isolated system of one neutral vanadium atom and one neutral lutetium atom, lowest electronic state found, classical scattering by the repulsive part of the potential, Lu striking V at rest, by laboratory energy; scalar-relativistic r²SCAN (remark: not checked against measurements); nuclear stopping cross-section εn at an incident energy of 443 eV: 605 eV Å²; nuclear stopping cross-section εn at an incident energy of 1330 eV: 1170 eV Å²; nuclear stopping cross-section εn at an incident energy of 4435 eV: 2250 eV Å²; nuclear stopping cross-section εn at an incident energy of 13304 eV: 3640 eV Å²
the gas-phase dissociation Mo(CF3)F5 → MoF5 + CF3; PBE0-D3(BJ)//ωB97X-D3(BJ) (remark: not checked against measurements); bond strength (BDE, 0 K): 0.79 eV
2H-WS2 (space group P63/mmc), N on S's site next to a vacancy of S, 2H polytype, at the measured lattice, charge -1, atom: W with 1 N at 1.99 Å and 4 S at 2.39 to 2.41 Å, 2.0 Å from the defect; HSE06 ΔSCF on r²SCAN geometries (remark: such values missed their lab check, which had only other elements); W 4f core-level shift relative to the perfect crystal: -0.45 eV
isolated system of one neutral titanium atom and one neutral zirconium atom, lowest electronic state found, relative to the separate atoms; scalar-relativistic Hartree-Fock (remark: not checked against measurements); interaction energy at a separation of 0.6 Å: 873.6 eV; interaction energy at a separation of 0.7 Å: 525.1 eV; interaction energy at a separation of 0.8 Å: 316.2 eV; interaction energy at a separation of 0.9 Å: 193.5 eV; interaction energy at a separation of 1 Å: 123.4 eV; interaction energy at a separation of 1.1 Å: 79.43 eV
single Mg-for-Co substitution 0.7 Å under the terminating Si plane of CoSi2(111), Mg relaxes off the site; rev-vdW-DF2; signed vertical distance of Mg above the clean slab's top atoms: 1.28 Å; shift of Mg from its lattice site: 1.96 Å; d_min(Mg–Si): 2.62 Å; q_Bader(Mg): 1.22 e; maximum relaxation distance of any host atom: 0.13 Å
Si,C-codoped wurtzite Al0.75Sc0.25N with 4.17% of the cation sites occupied by Si and 4.17% of the anion sites by C, stress-free, one quasi-random Al34Sc12Si2C2N46 cell, single domain; r²SCAN+rVV10 (remark: not checked against measurements); e33: 2.41 C/m²; e31: -0.74 C/m²; e15: -0.25 C/m²; effective piezoelectric stress coefficient e31,f of a clamped film: -2.03 C/m²
Pca2₁ Hf0.5Zr0.5O2 with 18.8% Ti on the cation sites, stress-free, one quasi-random Hf13Zr13Ti6O64 cell, uniform polarization reversal with the polar and spacer layers swapping roles; r²SCAN+rVV10; transition-state cell volume normalized per cation site: 34.59 Å3; theoretical band gap Eg (at the transition state): 3.61 eV
zinc-blende SiGe, Ta_Si, an ordered alloy, net spin 0 μB at charge +1 and 1 μB at charge 0, in a metastable form at charge +1; HISS (remark: such barriers missed their lab check, and real ones can be far lower); ΔEb for hole capture, q = 0 (classical, from potential energy curves along the configuration coordinate): 0.15 eV; Marcus barrier for valence-band hole capture by the 0 charge state: 0.15 eV
amorphous ternary oxide containing gallium and zinc in a mole ratio of 1 to 5, O atom (bonded to 1 Ga and 2 Zn at 1.85 to 1.97 Å), defect-free, quenched sample 2; r²SCAN with semicore states (remark: such values missed their lab check; a learned potential made the glass); NQCC C_Q for ¹⁷O: 6.02 MHz
GeH4(ads) on clean Ir(111), coverage 0.98 per nm², reacted: split into GeH (on Ir) and 3 × H (on Ir), 3 Ge-H bonds opened; vdW-DF2; min. d(Ge–Ir), adsorbate Ge to surface Ir: 2.45 Å
threefold-coordinated Ge with two Si and one Ge neighbours and an unpaired dangling bond, near SiO2 on relaxed Si0.75Ge0.25(001), 1.4 Å into the Si0.75Ge0.25 from interface 1, total charge 0, reaction: Ge• + H2 → Ge-H + H; r²SCAN+rVV10 (remark: one path at one site in one model; the released atom ends up bonded, not free; the same calculation in HSE06 missed its lab check); energy of the transition state relative to the final state: 0.87 eV
bare Ru(0001) surface, reaction Ru(tmm)(CO)3 → C7H5O3Ru* + H* (by C-H scission; Ru(tmm)(CO)3 = tricarbonyl(trimethylenemethane)ruthenium) at a full inhibitor layer of (dimethylamino)trimethylsilane (bound by SiMe3(NMe2) → SiC5H14N* + ½ H2; 1.9 per nm²), 1.57 nm² cell; r²SCAN+rVV10 (remark: not checked against measurements; the inhibitors move aside, over an unknown barrier); energy of the adsorbed products relative to the separated reactants: -2.52 eV
a-In–Ga–Zn–O with cation ratio In:Ga:Zn = 2:1:2, O atom (bonded to 1 In and 3 Zn at 1.90 to 2.52 Å), defect-free, quenched sample 4; r²SCAN with semicore states (remark: such values missed their lab check; a learned potential made the glass); NQCC C_Q for ¹⁷O: -2.78 MHz
amorphous InGaZnO4 (a-InGaZnO4), Zn atom (neighbours O at 1.95, 2.00, 2.11, 2.16 and 2.17 Å; nearest metal In at 3.16 Å; 4.5 Å from the defect) at interstitial H (charge 0; as H on metal; nearest metals Zn at 1.8 Å, Zn at 2.4 Å, Ga at 2.4 Å, In at 2.5 Å and In at 2.9 Å); HSE06 on r²SCAN geometries (remark: a learned potential made the glass; this form is never the stable one in HSE06); atomic s spin population ρs in the PAW sphere: 0.000 electrons; p-electron spin moment of the atom within its PAW sphere: 0.002 electrons; d-orbital spin population in the atom's PAW sphere: 0.004 electrons
HfO2 in the centrosymmetric orthorhombic Pbcn structure with gadolinium and titanium substituting for 6.25% and 3.12% of the cations, respectively, and charge-balancing vacancies at 1.56% of the oxygen positions, stress-free, one quasi-random Hf29Gd2TiO63 cell; HSE06 on r²SCAN+rVV10 geometries (remark: not checked against measurements; 4f levels left out); ΔE_HOMO relative to the polar Pca2_1 phase, aligned at the anions: -0.28 eV; conduction band edge relative to that of the polar Pca21 phase, with levels aligned at the anions: 0.33 eV
bare NiAl(110), C atom (bonded to O and W, and to Ni of the surface; one of 2 alike) of intact adsorbed W(CO)6, coverage 1.08 per nm²; r²SCAN+rVV10 (remark: at best metastable, as a reacted form is lower); carbon–oxygen bond length: 1.24 Å; carbon–tungsten bond length: 2.20 Å; d(C–Ni_surf): 1.82 Å; height z (z = 0 at the top heavy atom of the adsorbate-free surface): 1.6 Å
tetragonal (P42/nmc) phase of ZrO2 doped with Al on 6.25% of cation sites, with 1.56% of the O sites vacant for charge compensation, clamped to the polar phase's (001) plane at -2% biaxial strain, in its own lowest orientation, one quasi-random Zr30Al2O63 cell; HSE06 on r²SCAN+rVV10 geometries (remark: not checked against measurements); theoretical band gap Eg (counting any defect levels): 5.49 eV
In (space group I4/mmm), cleavage on the (100) plane, body-centred tetragonal structure, cut between atomic planes 1.61 Å apart; r2SCAN meta-GGA (remark: in r2SCAN the structure is unstable, or nearly so, even before it's strained); cleavage stress σ at an opening of 0.15 Å (unrelaxed): 2.20 GPa; cleavage stress σ at an opening of 0.3 Å (unrelaxed): 3.33 GPa; cleavage stress σ at an opening of 0.45 Å (unrelaxed): 3.84 GPa; cleavage stress σ at an opening of 0.56 Å (unrelaxed): 3.94 GPa; cleavage stress σ at an opening of 0.6 Å (unrelaxed): 3.92 GPa; cleavage stress σ at an opening of 0.8 Å (unrelaxed): 3.82 GPa
t-ZrO2 (101) slab in vacuum (P42/nmc, 5 cation layers), indexed on a 3.6 × 3.6 × 5.2 Å cell, with 3 H2O taken up on each face per 45 Å² cell; one-shot HSE06 on r²SCAN+rVV10 orbitals and geometries (remark: not checked against measurements); total energy referenced to the bulk monoclinic (P21/c) crystal and isolated H2O molecules at T = 0 K: 104.2 meV per cation; parent-crystal ΔE vs. bulk monoclinic (P21/c): 96.6 meV per cation
the reaction MoO2N* → MoO2* + N* on Mo/N-terminated β-Mo2N(001); rev-vdW-DF2 (remark: this method puts whole depositions too far uphill); energy change of the surface reaction, each species adsorbed on its own: -0.50 eV
the gas-phase dissociative ionization e⁻ + MeSO3H → SO2(OH)⁺ + CH3 + 2 e⁻, parent molecule: methanesulfonic acid; PBE0-D3(BJ)//ωB97X-D3(BJ) (remark: not checked against measurements); thermodynamic energy threshold E_thr at 0 K: 12.84 eV
Sb substituting for one Co atom at a depth of 4.1 Å in Al/Co-terminated CoAl(110); rev-vdW-DF2 (remark: this method missed its lab check on pure metals); E_sub (Sb from SbH3(g) − 3/2 H2(g), Co to FM bulk Co): 3.09 eV
gas-phase dissociative electron attachment e⁻ + Rh(EtCp)(C2H4) → Rh(C2H4)⁻ + EtCp; ωB97M-V//ωB97X-D3(BJ) (remark: not checked against measurements; spin-contaminated); thermodynamic energy threshold E_thr at 0 K: 2.86 eV
aluminum (space group Fm-3m), (243)-oriented surface, unreconstructed, vicinal to (111); DFT (PBEsol) (remark: not checked against measurements); electron work function: 4.18 eV; vs experiment: Al (Fm-3m): work function = 4.08 eV (approximate, electrode metal)
tungsten disilicide (space group I4/mmm), Co diffusion by exchange with a vacancy, on W's site, paired with a vacancy of W, rich limits set by the pure elements or spontaneous vacancies, ignoring other compounds; optB86b-vdW on r²SCAN geometries (remark: the same calculation in r2SCAN missed its lab check; may not be converged with the cell's size; an upper bound; diffusion in real samples may be far faster); W-rich activation energy for diffusion via equilibrium vacancies: 8.86 eV; Si-rich activation energy for diffusion via equilibrium vacancies: 7.94 eV
amorphous SiO2 with a surface OH density of 4.1 nm⁻², band of the O-H stretch of hydrogen-bonded OH bonded to Si (the higher in wavenumber of 2 such; one mode per cell) at the reacting site before the step O-H* + Hf(NEtMe)4 → O-Hf(NEtMe)3* + HNEtMe, 1.5 nm² cell; DFT (PBEsol) (remark: such values missed their lab check in r2SCAN+rVV10; one small patch, and a learned potential made the glass); band position (harmonic approximation): 3364 cm^-1
a-In–Ga–Zn–O with cation ratio In:Ga:Zn = 2:1:3, O atom (bonded to 1 In and 3 Zn; 3.21 Å from the defect) at an O vacancy (charge 0; the missing O was bonded to 1 In, 1 Ga and 2 Zn; nearest metals Ga at 1.7 Å, In at 1.9 Å, Zn at 2.0 Å, Zn at 2.6 Å and Ga at 2.8 Å); HSE06 on r²SCAN geometries (remark: such values missed their lab check; a learned potential made the glass; it may ionize in a larger cell); NQCC C_Q for ¹⁷O: -3.38 MHz
bare W(110) surface, reaction SiMe3(NMe2) → SiMe3* + NMe2* (SiMe3(NMe2) = (dimethylamino)trimethylsilane), 1.13 nm² cell; RPBE//r²SCAN+rVV10 (remark: not checked against measurements); energy of the adsorbed products relative to the separated reactants: -0.32 eV
the reaction CH2CC* + O* → CHCC* + OH* on Co(0001); RPBE//rev-vdW-DF2 (remark: not checked against measurements); energy change of the surface reaction, each species adsorbed on its own: 0.57 eV
polar orthorhombic (Pca21) HfO2 with La on 12.5% of the cation sites and Mo on 6.25% of the cation sites, stress-free, one quasi-random Hf26La4Mo2O64 cell, uniform polarization reversal with the polar and spacer layers swapping roles; DFT (PBEsol) (remark: not checked against measurements); ferroelectric switching barrier: 22.0 meV per formula unit; ΔE between final and initial polarization states, E_final − E_initial, with dopants kept on their original sites: 14.7 meV per formula unit; spontaneous polarisation along c, taken as half the switched charge: 43.9 μC/cm2
[Cu(C5HF6O2)(H2O)2]⁰(aq), tetrahedral, singlet, ligand bound by 2 carbonyl O; ligand, in any protonation state: hexafluoroacetylacetonate; ωB97M-V/SMD//B3LYP-D4 with 12 explicit outer waters; total intrinsic atomic orbital (IAO) charge on the outer waters: 0.01 e
aqueous cleavage of the Si-H bond of Si(OH)-H on an edge of a ten-atom cage cut from silicon and capped with H, as on a (100) face (a cluster model of silicon) by F⁻, 3 further explicit waters, etchant at 1 mol/L, associative path; ωB97M-V/SMD//B3LYP-D4 (remark: this method missed its lab check); electronic energy ΔE of the prereaction complex referenced to the free reactants: -53.3 kJ/mol; electronic energy change on forming the intermediate adduct from the isolated reactants: -49.5 kJ/mol; electronic energy of the second transition state relative to the separated reactants (Si-H breaks and 2 H transfers): 21.9 kJ/mol; electronic energy change from the isolated reactants to the product complex: -89.2 kJ/mol